Simulation summary

PBE0-D3(BJ)//ωB97X-D3(BJ) predicts that the gas-phase dissociative ionization e⁻ + B(OEt)3 → B(OEt)2 + OEt⁺ (rearranged) + 2 e⁻ (remark: not checked against measurements) has a thermochemical reaction threshold ΔE(0 K) of 11.90 eV.

r²SCAN-D4//ωB97X-D3(BJ) predicts that electron-impact ion-pair formation from gas-phase B(GeH3)Cl2 giving B(GeH3)Cl⁺ and Cl⁻ (remark: not checked against measurements) has a thermochemical reaction threshold ΔE(0 K) of 8.41 eV.

CCSD(T)//ωB97X-D3(BJ) gives the gas-phase ion-pair formation e⁻ + PMe2(iPr) → PMe2⁻ + iPr⁺ + e⁻ (remark: not checked against measurements) a thermochemical reaction threshold ΔE(0 K) of 9.74 eV.

r²SCAN-D4//ωB97X-D3(BJ) gives the gas-phase dissociative ionization e⁻ + TaCl4(dmp) → TaCl3(dmp) + Cl⁺ + 2 e⁻ (dmp: 3-dimethylaminopropyl) (remark: not checked against measurements) a thermochemical reaction threshold ΔE(0 K) of 17.00 eV.

PBE0-D3(BJ)//ωB97X-D3(BJ) predicts that the gas-phase dissociative electron attachment e⁻ + GaBr3(NHMe2) → GaBr2(NHMe2) + Br⁻ (remark: not checked against measurements) has a thermochemical reaction threshold ΔE(0 K) of 0.58 eV.

ωB97M-V//ωB97X-D3(BJ) gives the gas-phase dissociative electron attachment e⁻ + AlH(iPr) → AlH⁻ + iPr (remark: not checked against measurements) a thermochemical reaction threshold ΔE(0 K) of 1.33 eV.

r²SCAN-D4//ωB97X-D3(BJ) gives the gas-phase ion-pair formation e⁻ + Mg(NEt2)(OH) → Mg(OH)⁻ + NEt2⁺ (rearranged) + e⁻ (remark: not checked against measurements) a thermochemical reaction threshold ΔE(0 K) of 6.98 eV.

ωB97M-V//ωB97X-D3(BJ) predicts that electron-impact ion-pair formation from gas-phase SiFBr2I giving SiFBr2⁺ and I⁻ (remark: not checked against measurements) has a thermochemical reaction threshold ΔE(0 K) of 7.99 eV.